DFT results

According to DFT-PBEsol, the lanthanum bismuth vanadium oxide LaBiV2O8 (I-4m2, No. 119) has a bulk elastic modulus of 118 GPa.